Simulation summary

1. PbHgZn2Te4 (P3m1): PBEsol average electron effective mass 0.42 m₀
2. C4H4Cl2HgN2O (#14): SCAN+rVV10 (remark: doubtful: the result may have an error that comes from the set-up or the analysis) average electron effective mass 2.71 m₀
3. H1 Li1 Te1 (#26), +1.5% biaxial strain parallel to (100): rev-vdW-DF2 average electron effective mass 0.44 m₀
4. O2 Si1 (#182), [11-20] axis strained uniaxially by -1.6%: HSE06 average electron effective mass 0.57 m₀ [lab value: O2 Si1 (amorphous): electron mass = 0.5 m_e (film, tunnelling effective mass, thermally grown thin oxide, Fowler-Nordheim tunnelling)]
5. B3 Ca5 F1 O9 (#8): r²SCAN average electron effective mass 0.59 m₀
6. Bi1 Nb1 O6 Sn2 (#146), [11-20] axis strained uniaxially by +1.5%: LDA (remark: doubtful) average electron effective mass 1.14 m₀
7. In2 S2 Se1 (#166): rMS-RPBEl average electron effective mass 0.23 m₀
8. C1 O2 (#60), 1.5 GPa: TASK (remark: doubtful) average electron effective mass 3.10 m₀